First-principles data

Formula  Space group  System  Method  Remark  Result
2H-MoTe2  -  tantalum in an interstitial position (Ta(i))  r²SCAN+rVV10  -  distance from the Ta atom to its nearest neighbour, Mo (charge 0) 2.63 Å; distance from the Ta atom to its nearest neighbour, Mo (charge -1) 2.62 Å
clean (111) surface of palladium  -  Si atom (in Cl2Si; bonded to 2 Cl, and to 3 Pd of the surface) of reacted SiH2Cl2 (split into Cl2Si (on Pd) and 2 × H (on Pd)), adsorbate coverage of 0.95 per nm²  PBEsol ΔSCF on r²SCAN+rVV10 geometries  its lab check passed, but had no case like this; other products may be lower  core-level Si 2p3/2 binding energy (from the Fermi level, calibrated to one measured line) 100.63 eV
trigonal Ta2N  P-31m, trigonal  iron in an interstitial position (Fe(i))  r2SCAN  not checked against measurements  solution energy (against bulk Fe) 4.86 eV
CuAu-type InGaAs2  -  tellurium–vacancy complex (TeAs–VGa), In and Ga in alternate (001) planes (the real alloy is mostly random), charge -2, atom: Te with 1 Ga at 2.65 Å and 2 In at 2.80 Å, part of the defect  PBEsol ΔSCF on r²SCAN geometries  such values missed their lab check, which had only other elements; one k-point can split like atoms by about 0.3 eV  core-level Te 3d binding-energy shift (relative to Te on As's site at charge +1) -0.96 eV
HfZrO4  Pc, monoclinic  tantalum–vacancy complex (TaHf–VO), polar orthorhombic phase, Hf and Zr in alternate (001) planes, charge -3, on the O site with 2 Zr at 2.04 to 2.16 Å and 1 Hf at 2.13 Å, atom: O with 1 Ta at 2.07 Å, 1 Zr at 2.08 Å and 1 Hf at 2.11 Å, 2.1 Å from the defect  HSE06 ΔSCF on r²SCAN geometries  such values missed their lab check  core-level O 1s binding-energy shift (relative to the same site in the perfect crystal) -0.65 eV; core-level O 1s binding-energy shift (relative to the mean over O's sites in the perfect crystal) -0.89 eV
the gas-phase ligand exchange Pt(CH2CHCH2)2 + Ga(CH3)3 → Pt(CH2CHCH2)(CH3) + Ga(CH2CHCH2)(CH3)2  -  -  ωB97M-V//ωB97X-D3(BJ)  not checked against measurements  reaction enthalpy at 298 K 127.1 kJ/mol; Gibbs energy of reaction at 100 °C and 1 bar 110.0 kJ/mol; Gibbs energy of reaction at 200 °C and 1 bar 105.7 kJ/mol; Gibbs energy of reaction at 300 °C and 1 bar 101.5 kJ/mol; Gibbs energy of reaction at 400 °C and 1 bar 97.3 kJ/mol
amorphous oxide of In and Zn in the atomic ratio 1:3  -  In atom (bonded to 5 O; 3.65 Å from the defect) at an O vacancy holding one H (charge +1; as H on metal; the missing O was bonded to 4 Zn; nearest metals Zn at 1.9 Å, Zn at 2.0 Å, Zn at 2.1 Å, Zn at 2.7 Å and Zn at 3.4 Å)  LAK on r²SCAN geometries  such values missed their lab check, which had only other elements; a learned potential made the glass  quadrupole coupling C_Q of ¹¹⁵In -128 MHz
gas-phase dissociative electron attachment e⁻ + CoCp(vtms) → Co(vtms) + Cp⁻  -  vtms: vinyltrimethylsilane  r²SCAN-D4//ωB97X-D3(BJ)  not checked against measurements; a ground state's spin is unsure  thermochemical threshold energy at 0 K 2.31 eV
Ni interstitial in a-LaAlO3  -  averaged over cells with only the lowest-energy site of each counted  DD-PBE0 on r²SCAN geometries  not checked against measurements; a learned potential made the glass  transition level above valence band (+3/+2) 1.05 eV; transition level above valence band (+2/+1) 3.52 eV; transition level above valence band (+1/0) 4.42 eV
free-standing HfO2 slab (parent phase: polar orthorhombic Pca21, orientation: (101), cation layers: 8)  -  polarization along c, 1 NH2⁻ adsorbed on the positive surface and 1 H⁺ on the negative surface per 36 Å² cell  HSE06 on r²SCAN+rVV10 geometries  not checked against measurements; the bare film is only metastable; sensitive to the arrangement of H  change in ionisation energy from the bare film (from the bulk band edge, mean of both faces) -0.48 eV
alpha-SnO  -  fluorine–vacancy complex (FO–VO), charge +1, atom: F with 4 Sn at 2.30 to 2.44 Å and 3 O at 2.57 to 2.62 Å, part of the defect  HSE06 ΔSCF on r²SCAN geometries  such values missed their lab check, which had only other elements  core-level F 1s binding-energy shift (relative to F on O's site at charge +1) -0.14 eV
Si–O bond cleavage in Si(OH)3-OSiH3 (a cluster model of SiO2) by H3PO4 in aqueous solution  -  no further explicit waters, etchant at 1 mol/L, associative path  DLPNO-CCSD(T)/CBS//B3LYP-D4 plus ωB97M-V/SMD solvation  this method missed its lab check  Gibbs energy of the reactant complex relative to the separated reactants (25 °C) 14.9 kJ/mol; Gibbs energy of the first transition state relative to the separated reactants (Si-O forms and H transfer, 25 °C) 85.0 kJ/mol; Gibbs energy of the intermediate relative to the separated reactants (adduct, 25 °C) 61.6 kJ/mol; Gibbs energy of the product complex relative to the separated reactants (25 °C) 27.7 kJ/mol
pristine (010) surface of β-Ga2O3  -  ordered monolayer of the amine C18H39N (R-NH2 → RNH2*, R = octadecyl), molecular coverage 1.46 nm⁻², 1 per periodic cell  rev-vdW-DF2  this kind of calculation missed its lab check  monolayer thickness (from the uncoated surface's top atom to the molecules', not counting H) 7.5 Å
(101) surface of α-cristobalite SiO2 with a single-silanol density of 4.9 nm⁻²  -  O atom (in C2H6AlO; bonded to C and Al; accepting an H bond from O) of the adsorbed product of the step O-AlMe2* + N2O → O-AlMe(OMe)* + N2 (earlier: AlMe3 monomer binds at O-H and loses Me as CH4), adsorbate coverage of 0.61 per nm²  r²SCAN ΔSCF on r²SCAN+rVV10 geometries  its lab check passed, but had no case like this; the product may have lower forms  core-level O 1s binding energy (from the vacuum level of the adsorbate-free surface, calibrated to one measured line) 537.19 eV; core-level O 1s binding-energy shift (relative to the substrate's own line) -0.78 eV; initial-state part of the O 1s shift (relative to the substrate's own line) -0.86 eV; final-state (screening) part of the O 1s shift (relative to the substrate's own line) 0.08 eV
the aqueous equilibrium [TiO(H3SiO4)2(H2O)2] + H2O ⇌ [Ti(H3SiO4)2(OH)3(H2O)]⁻ + H⁺  -  ligand, in any protonation state: silicate  PBE0-D3(BJ)/SMD//B3LYP-D4 with 12 explicit outer waters  the same calculation in ωB97M-V/SMD missed its lab check; the method's mean absolute error on like measurements is 2.2 log units  pKa at 25 °C 8.9
amorphous oxide with a metal composition of In:Ga:Zn = 5:1:3  -  Zn atom (bonded to 5 O; 2.49 Å from the defect) at interstitial H (charge +1; as a hydroxyl; nearest metals Zn at 2.4 Å, Zn at 2.5 Å, Zn at 2.5 Å, In at 2.6 Å and In at 2.7 Å)  LAK on r²SCAN geometries  such values missed their lab check; a learned potential made the glass; the structure isn't a minimum in HSE06; includes a lasting rearrangement of the glass; the sign means little, as η is near 1  quadrupole coupling C_Q of ⁶⁷Zn 13.7 MHz
gaseous Cu(Me-amd)2⁺  -  triplet, cation of: bis(N,N'-dimethylacetamidinato)copper  ωB97X-D3(BJ)  a ground state's spin is unsure  zero-point energy 7.138 eV
rearranged form of amorphous Si3N4 with F and NH  -  one impact of a neutral 35 eV Ar atom, incident along the normal, aimed at a point 0.1 Å from the middle of the widest gap between the top atoms, on a line that passes 0.24 Å from H 1.7 Å below the top and 0.37 Å from N 2.5 Å below the top, slab at 0 K, depths below the host's highest atom, negative above it  r²SCAN molecular dynamics  the slab is thin for this impact; one trajectory, not a mean; a learned potential made the glass  depth of the projectile (at 1 fs) -1.22 Å; depth of the projectile (at 6 fs) -0.57 Å; depth of the projectile (at 11 fs) 0.08 Å; depth of the projectile (at 16 fs) 0.69 Å; depth of the projectile (at 21.5 fs) 1.25 Å; depth of the projectile (at 22.5 fs) 1.34 Å
gas-phase dissociative ionization e⁻ + SbCl2(OiPr) → SbCl(OiPr) + Cl⁺ + 2 e⁻  -  -  PBE0-D3(BJ)//ωB97X-D3(BJ)  not checked against measurements  thermochemical threshold energy at 0 K 16.52 eV
Ir(111), with a quarter layer of O in fcc hollows (2×2)  -  band of the skeletal bend at CH bonded to two C and Ru (mixed with the bend of CH bonded to two C and Ru; the 2nd highest in wavenumber of 3 such; one mode per cell) at the reacting site after the step Ru(EtCp)2 → C14H17Ru* + H* (Ru(EtCp)2 dissociates at a C-H bond of an ethyl's CH3), 1.0 nm² cell  rev-vdW-DF2  such values missed their lab check in r2SCAN+rVV10; the product may have lower forms  harmonic wavenumber 821 cm-1
gaseous ZrCl(NMe2)  -  name: chloro(dimethylamido)zirconium  G0W0@ωB97X-D3(BJ)//ωB97X-D3(BJ)  not checked against measurements; a ground state's spin is unsure  binding energy of occupied level 7 (counted from the highest, with levels of like energy grouped) 12.0 eV; binding energy of occupied level 8 (counted from the highest, with levels of like energy grouped) 13.6 eV; binding energy of occupied level 9 (counted from the highest, with levels of like energy grouped) 14.3 eV; binding energy of occupied level 10 (counted from the highest, with levels of like energy grouped) 15.5 eV; binding energy of occupied level 11 (counted from the highest, with levels of like energy grouped) 16.0 eV; binding energy of occupied level 12 (counted from the highest, with levels of like energy grouped) 20.3 eV
clean (0001) surface of ruthenium  -  band of the skeletal bend at N bonded to two C and two Ru (mixed with the skeletal bend at Ru bonded to N and 9 Ru; torsion of CH3 bonded to N; the lower in wavenumber of 2 such; one mode per cell) at the reacting site after the step Ta(NMe2)5 → Ta(NMe2)4* + NMe2*, lateral cell size 1.0 nm²  r²SCAN+rVV10  the product may have lower forms  share of the named motion in the band 19 %
amorphous oxide of Ga and Zn in the atomic ratio 1:2  -  O atom (bonded to 3 Zn; 3.06 Å from the defect) at an O vacancy holding one H (charge -1; as H on metal; the missing O was bonded to 1 Ga and 3 Zn; nearest metals Zn at 1.3 Å, Ga at 1.7 Å, Zn at 2.0 Å, Zn at 2.1 Å and Zn at 3.2 Å)  HSE06 on r²SCAN geometries  such values missed their lab check; a learned potential made the glass; it may ionize in a larger cell; metals trap two of the electrons, and in HSE06 such forms are almost never as stable as charge +1  quadrupole coupling C_Q of ¹⁷O 3.50 MHz
cubic GaSb  F-43m, cubic  Sb primary knock-on atom (PKA), primary knock-on atom with 4 bonds to gallium, 0 K simulation cell of 144 atoms, launched roughly 3° off [111] and 68° from head-on toward a bonded neighbor, launch line passing 2.3 Å from the gallium atom 4.5 Å ahead  r²SCAN molecular dynamics  not checked against measurements  energy stored in the relaxed damage (after a recoil of 11.9 eV) 3.03 eV; energy stored in the relaxed damage (after a recoil of 13.1 eV) 1.40 eV; energy stored in the relaxed damage (after a recoil of 14.3 eV) 5.34 eV
amorphous oxide of In and Ga in the atomic ratio 1:1  -  11 O atoms (those within 4 Å of the defect) at an O vacancy (charge 0; the missing O was bonded to 1 In and 2 Ga; nearest metals Ga at 1.5 Å, Ga at 1.7 Å, In at 2.3 Å, In at 3.5 Å and In at 3.6 Å)  r2SCAN  not checked against measurements; a learned potential made the glass  mean initial-state O 1s binding-energy shift (relative to the same atoms without the defect) -0.03 eV
gas-phase reaction CoCp(CO)2 + Si(OCH3)(OSiH3)3 → Co(CH3O)(CO)2 + Si(OSiH3)3(cyclo[CHCHCHCHCH])  -  second reactant: a molecular model of a methoxy group; surface modeled: silica  PBE0-D3(BJ)//ωB97X-D3(BJ)  not checked against measurements  transition-state enthalpy at 298 K (relative to the separated reactants, singlet path, step 2 of 2) 230.3 kJ/mol
hexagonal SiC  P6_3mc, hexagonal  6H, relaxed (pure) shear in the (0001)[1-100] system  r2SCAN  on a coarse k-mesh that may miss the band edges  band gap (at r2SCAN's highest stress) 0.27 eV
hexagonal NbN  P-6m2, hexagonal  vacancy-assisted cadmium migration, substituting for N, as a complex with a vacant N site  optB86b-vdW on r²SCAN geometries  the same calculation in r2SCAN missed its lab check; an upper bound; a structure wasn't relaxed in its final electronic state  activation energy of diffusion at a fixed vacancy concentration 2.06 eV
cubic CoAl  Pm-3m, cubic  compressive loading in the [111] direction, uniaxial stress state  RPBE  -  true compressive stress (at 12% compressive strain) 67.8 GPa; true compressive stress (at 14% compressive strain) 86.7 GPa; true compressive stress (at 16% compressive strain) 108.3 GPa
corundum (Al2O3)  -  iridium dopant on an aluminum site (IrAl), charge -3, spin 1/2, about C1 symmetry, nucleus: Al with 3 O at 1.79 to 1.81 Å, 2.34 Å from the atom with the most spin  PBEsol on HSE06 geometries  this charge is never the stable one  net spin on the atom (in its Voronoi cell) -0.003 electrons
reaction Al(CH3)Cl* → AlCl* + CH3* on the Al/Rh termination of RhAl(110) precovered by Al(CH3) at 5.9 per nm²  -  simulation cell of 1.01 nm² in the surface plane  harmonic transition-state theory on RPBE//rev-vdW-DF2  the layer rearranges into a higher form than its reference, and a lower one may exist; a lower path, on which other bonds change too, may exist; only an estimate, as no saddle converged  log10 of the forward rate constant in s⁻¹ (200 °C) -24.4; log10 of the forward rate constant in s⁻¹ (300 °C) -17.9; log10 of the forward rate constant in s⁻¹ (400 °C) -13.3; log10 of the backward rate constant in s⁻¹ (300 °C, per site at unit coverages) -6.8
gas-phase dissociative electron attachment e⁻ + Hf(vinyl)(NMe2)3 → Hf(NMe2)3⁻ + C2H3  -  -  PBE0-D3(BJ)//ωB97X-D3(BJ)  not checked against measurements  thermochemical threshold energy at 0 K 3.66 eV